Crystal & Symmetry & Theory & Remark & ΔE$_{mix}$ vs. Pm$\bar{3}$m BaSr$_{3}$O$_{4}$ and Pm$\bar{3}$m BaCa$_{3}$O$_{4}$ [meV atom⁻¹] \\
\hline
BaSr$_{2}$CaO$_{4}$ (barium strontium calcium oxide) & P4/mmm, tetragonal & r2SCAN+D3(BJ)-ATM & doubtful: the cell and its end members may not have kept one structure & 15.88 \\